HSE06 run on polar orthorhombic HfO₂ (space group Pca2₁, #29), La_Hf–La_Hf complex, charge -1, spin 1/2, about C1 symmetry, nucleus: Hf with 7 O at 2.10 to 2.15 Å, 2.13 Å from the atom with the most spin (remark: this charge is never the stable one; the defect's images may have set the spin's place; the electron may be partly the host's own) finished: local spin population from Voronoi analysis = -0.007 electrons, net p-electron spin within the atom's projector augmented-wave sphere = -0.001 electrons, d-orbital spin population in the atom's PAW sphere = -0.006 electrons
PBEsol on HSE06 geometries run on 4H-SiC, Hg_Si, 4H polytype, charge -1, spin 1/2, on the hexagonal site of Si, about C1 symmetry, nucleus: Si with 4 C at 1.85 to 1.90 Å, 5.01 Å from the atom with the most spin finished: local spin population from Voronoi analysis = 0.017 electrons
r2SCAN on HSE06 geometries run on HfSiO4 (space group I41/amd), P on Si's site next to P on Si's site, charge -1, spin 1/2, about C1 symmetry, nucleus: Hf with 8 O at 2.11 to 2.34 Å, 3.78 Å from the atom with the most spin (remark: this charge is never the stable one) finished: local spin population from Voronoi analysis = 0.022 electrons
HSE06 run on Si2N2O (space group Cmc21), Cr on Si's site, charge 0, spin 1, about C1 symmetry, nucleus: Si with 1 O at 1.62 Å and 3 N at 1.71 to 1.73 Å, 2.98 Å from the atom with the most spin, mean of 3 alike finished: local spin population from Voronoi analysis = 0.007 electrons, s-orbital spin population in the atom's PAW sphere = 0.002 electrons, net p-electron spin within the atom's projector augmented-wave sphere = 0.004 electrons, d-orbital spin population in the atom's PAW sphere = 0.001 electrons
r2SCAN on HSE06 geometries run on rutile SnO₂, Ga_Sn–Vac_O complex, charge +2, spin 1/2, about Cs symmetry, nucleus: Sn with 6 O at 2.04 to 2.10 Å, 4.85 Å from the atom with the most spin, mean of 2 alike finished: local spin population from Voronoi analysis = 0.000 electrons
PBEsol on HSE06 geometries run on InGaZnO₄ (space group P2/m, #10), W_In, Ga and Zn ordered in rows, charge +1, spin 1, on the In site with 6 O at a mean 2.19 Å, about C2h symmetry, nucleus: W with 6 O at 2.02 to 2.13 Å, part of the defect and with the most spin (remark: sensitive to the k-mesh) finished: local spin population from Voronoi analysis = 1.325 electrons
HSE06 run on alpha-Al₂O₃, Mn_Al, charge 0, spin 2, about C1 symmetry, nucleus: Mn with 6 O at 1.88 to 2.08 Å, part of the defect and with the most spin finished: local spin population from Voronoi analysis = 3.729 electrons, s-orbital spin population in the atom's PAW sphere = 0.016 electrons, net p-electron spin within the atom's projector augmented-wave sphere = 0.030 electrons, d-orbital spin population in the atom's PAW sphere = 3.675 electrons
HSE06 run on ZrSiO₄ (space group I4₁/amd, #141), P_Si–Vac_O complex, charge 0, spin 1/2, about Cs symmetry, nucleus: P with 3 O at 1.60 to 1.63 Å, part of the defect, 3.08 Å from the atom with the most spin finished: local spin population from Voronoi analysis = 0.101 electrons, s-orbital spin population in the atom's PAW sphere = 0.041 electrons, net p-electron spin within the atom's projector augmented-wave sphere = 0.013 electrons, d-orbital spin population in the atom's PAW sphere = 0.009 electrons
r2SCAN on HSE06 geometries run on rutile GeO₂ (space group P4₂/mnm, #136), Fe_Ge, charge +1, spin 3/2, about D2h symmetry, nucleus: Ge with 6 O at 1.87 to 1.97 Å, 3.47 Å from the atom with the most spin, mean of 4 alike finished: local spin population from Voronoi analysis = 0.001 electrons
HSE06 run on HfZrO₄ (space group Pc, #7), Al_Hf–F_O complex, polar orthorhombic phase, Hf and Zr in alternate (001) planes, charge -1, spin 1/2, on the O site with 2 Hf and 1 Zr at a mean 2.11 Å, about C1 symmetry, nucleus: Zr with 6 O at 2.05 to 2.25 Å and 1 F at 2.56 Å, with the most spin finished: local spin population from Voronoi analysis = 0.496 electrons, s-orbital spin population in the atom's PAW sphere = 0.047 electrons, net p-electron spin within the atom's projector augmented-wave sphere = 0.001 electrons, d-orbital spin population in the atom's PAW sphere = 0.358 electrons, f-electron spin density integrated over the atomic PAW sphere = 0.001 electrons
r2SCAN on HSE06 geometries run on monoclinic ZrO2 (space group P21/c), Y on Zr's site next to Y on Zr's site, charge -1, spin 1/2, about C1 symmetry, nucleus: Y with 7 O at 2.18 to 2.34 Å, part of the defect, 2.34 Å from the atom with the most spin (remark: this charge is never the stable one) finished: local spin population from Voronoi analysis = -0.006 electrons
DD-PBE0 on HSE06 geometries run on diamond cubic Si (space group Fd-3m), interstitial Mg, charge +1, spin 1/2, about Td symmetry, nucleus: Si with 4 Si at 2.36 to 2.43 Å and 1 Mg at 2.78 Å, 2.78 Å from the atom with the most spin, mean of 6 alike (remark: probably depends on the cell's size; sensitive to the k-mesh) finished: local spin population from Voronoi analysis = 0.009 electrons
HSE06 run on wurtzite AlN, Fe_Al, charge +1, spin 2, about C3v symmetry, nucleus: Al with 4 N at 1.87 to 1.90 Å, 3.14 Å from the atom with the most spin, mean of 6 alike finished: local spin population from Voronoi analysis = 0.012 electrons, s-orbital spin population in the atom's PAW sphere = 0.002 electrons, net p-electron spin within the atom's projector augmented-wave sphere = 0.004 electrons, d-orbital spin population in the atom's PAW sphere = 0.003 electrons
r2SCAN on HSE06 geometries run on wurtzite GaN (space group P63mc), Sc on Ga's site next to interstitial N, charge +1, spin 1, about Cs symmetry, nucleus: N with 4 Ga at 1.90 to 1.96 Å, 2.82 Å from the atom with the most spin, mean of 2 alike finished: local spin population from Voronoi analysis = 0.034 electrons
HSE06 run on alpha-quartz SiO₂ (space group P3₂21, #154), Kᵢ, charge 0, spin 1/2, about C1 symmetry, nucleus: Si with 4 O at 1.68 to 1.75 Å, with the most spin (remark: this charge is never the stable one) finished: local spin population from Voronoi analysis = 0.577 electrons, s-orbital spin population in the atom's PAW sphere = 0.123 electrons, net p-electron spin within the atom's projector augmented-wave sphere = 0.120 electrons, d-orbital spin population in the atom's PAW sphere = 0.029 electrons
DD-PBE0 on HSE06 geometries run on zinc-blende InP, Fe_In, charge -1, spin 2, about D2d symmetry, nucleus: In with 4 P at 2.56 Å, 8.34 Å from the atom with the most spin, mean of 8 alike finished: local spin population from Voronoi analysis = 0.001 electrons
PBEsol on HSE06 geometries run on cubic GaP, Vac_P–Hᵢ complex, charge +1, spin 1/2, about Cs symmetry, nucleus: P with 4 Ga at 2.35 to 2.38 Å, 2.37 Å from the atom with the most spin, mean of 2 alike (remark: this charge is never the stable one) finished: local spin population from Voronoi analysis = 0.026 electrons
PBEsol on HSE06 geometries run on beta-Si₃N₄, Tc_Si, charge +2, spin 1/2, about Cs symmetry, nucleus: Si with 4 N at 1.71 to 1.79 Å, 3.16 Å from the atom with the most spin finished: local spin population from Voronoi analysis = 0.006 electrons
r2SCAN on HSE06 geometries run on C (space group Fd3̄m, #227), Fe_C, charge -1, spin 1/2, about C3v symmetry, nucleus: C with 4 C at 1.52 to 1.55 Å, 3.84 Å from the atom with the most spin, mean of 3 alike finished: local spin population from Voronoi analysis = 0.018 electrons
r2SCAN on HSE06 geometries run on B1 MgO, Hg_Mg, charge +2, spin 1, about Oh symmetry, nucleus: Mg with 6 O at 2.05 to 2.16 Å, 3.05 Å from the atom with the most spin, mean of 12 alike finished: local spin population from Voronoi analysis = -0.004 electrons
DD-PBE0 on HSE06 geometries run on diamond-cubic Ge (space group Fd3̄m, #227), Co_Ge, at the measured lattice, charge 0, spin 1/2, about C3v symmetry, nucleus: Ge with 4 Ge at 2.45 Å, 6.18 Å from the atom with the most spin, mean of 3 alike (remark: may be spin-contaminated) finished: local spin population from Voronoi analysis = 0.003 electrons
PBEsol on HSE06 geometries run on zinc-blende SiGe (space group F4̄3m, #216), Ni_Si, an ordered alloy, charge -2, spin 1, about C3v symmetry, nucleus: Si with 4 Ge at 2.40 Å, 7.84 Å from the atom with the most spin, mean of 6 alike (remark: not a gapped ground state in this method) finished: local spin population from Voronoi analysis = 0.010 electrons
r2SCAN on HSE06 geometries run on rutile TiO2 (space group P42/mnm), Re on Ti's site, charge 0, spin 3/2, about D2h symmetry, nucleus: Re with 6 O at 2.00 Å, part of the defect and with the most spin finished: local spin population from Voronoi analysis = 2.004 electrons
r2SCAN on HSE06 geometries run on antiferrodistortive SrTiO₃, Rh_Ti, charge 0, spin 1/2, about C1 symmetry, nucleus: Ti with 6 O at 1.87 to 2.04 Å, 3.95 Å from the atom with the most spin (remark: some of the distortion may be the host's own) finished: local spin population from Voronoi analysis = -0.003 electrons